Within ωB97X-D3(BJ), the gas-phase SiCl(CH$_3$)$_3$···BH$_3$ adduct formed prior to ligand exchange to SiH(CH$_3$)$_3$ and BH$_2$Cl (total electron spin 0) is found to have a S − S(separated reactants) at 298 K and 1 bar of -117.3 J/(mol K) and a q$_{Hirshfeld}$ (first reactant fragment) of 0.27 e.
Within ωB97X-D3(BJ), the gas-phase VCl$_4$···Al(CH$_3$)$_3$ adduct formed prior to ligand exchange to V(CH$_3$)Cl$_3$ and Al(CH$_3$)$_2$Cl (S = 1/2) is found to have a S − S(separated reactants) at 298 K and 1 bar of -152.1 J/(mol K), a q$_{Hirshfeld}$ (first reactant fragment) of 0.22 e and a net spin population (α − β) on the first reactant moiety of 1.00.
Within ωB97X-D3(BJ), an intermediate of the gas-phase abstraction MoO2I2 + H → MoO2I + HI (doublet, with both the old and the new bonds) is found to have a S − S(separated reactants) at 298 K and 1 bar of -79.5 J/(mol K), a q$_{Hirshfeld}$ (first reactant fragment) of -0.09 e and a net spin population (α − β) on the first reactant moiety of 0.97.
the reactant complex for gas-phase oxidative addition of SiH$_2$Cl$_2$ to RhCl(CO)$_2$ to give Rh(SiH$_2$Cl)Cl$_2$(CO)$_2$ (total electron spin 0) was studied in ωB97X-D3(BJ), where its S − S(separated reactants) at 298 K and 1 bar equals -168.3 J/(mol K), its Rh–H bond length (additional bond between the reactants) equals 1.60 angstrom, its Mayer bond order of the additional Rh–H bond between the two reactants equals 0.62, its Cl–Si bond length (additional bond between the reactants) equals 2.92 angstrom, its Mayer bond order of the additional Cl–Si bond between the two reactants equals 0.13 and its q$_{Hirshfeld}$ (first reactant fragment) equals 0.09 e.
Within ωB97X-D3(BJ), the reactant complex of the gas-phase abstraction Co(tmeda)Cl2 + CH3 → Co(tmeda)Cl + CH3Cl (triplet; tmeda: tetramethylethylenediamine) (remark: spin-contaminated) is found to have a S − S(separated reactants) at 298 K and 1 bar of -167.5 J/(mol K), a Co–C bond length (additional bond between the reactants) of 1.99 angstrom, a Mayer bond order of the additional Co–C bond between the two reactants of 0.88, a q$_{Hirshfeld}$ (first reactant fragment) of 0.02 e and a net spin population (α − β) on the first reactant moiety of 2.33.
Within ωB97X-D3(BJ), the product complex of the gas-phase reaction Zr(N(CH3)2)4 + HOSiH2OSiH2OH → Zr(OSiH2OSiH2OH)(N(CH3)2)3 + HN(CH3)2 (singlet; second reactant: a molecular model of a pair of neighbouring silanols; surface modeled: silica) is found to have a S − S(separated reactants) at 298 K and 1 bar of -220.1 J/(mol K) and a q$_{Hirshfeld}$ (first reactant fragment) of 0.32 e.
Within ωB97X-D3(BJ), an intermediate of the gas-phase abstraction Ta(CH3)3Cl2 + SiH3 → Ta(CH3)3Cl + SiH3Cl (doublet, with both the old and the new bonds) is found to have a S − S(separated reactants) at 298 K and 1 bar of -154.7 J/(mol K), a Ta–Si bond length (additional bond between the reactants) of 2.67 angstrom, a Mayer bond order of the additional Ta–Si bond between the two reactants of 0.59, a q$_{Hirshfeld}$ (first reactant fragment) of -0.05 e and a net spin population (α − β) on the first reactant moiety of 0.71.
Within ωB97X-D3(BJ), an intermediate of the gas-phase silylation Ir(MeCp)(cod) + SiH4 → Ir(SiH3)(cod) + MeCpH (singlet, whose only reacting bonds are the old Ir-C and the new Ir-Si; MeCpH: 1-methylcyclopentadiene, cod: 1,5-cyclooctadiene) is found to have a S − S(separated reactants) at 298 K and 1 bar of -144.6 J/(mol K), an Ir–H bond length (additional bond between the reactants) of 1.59 angstrom, a Mayer bond order of the additional Ir–H bond between the two reactants of 0.82 and a q$_{Hirshfeld}$ (first reactant fragment) of 0.13 e.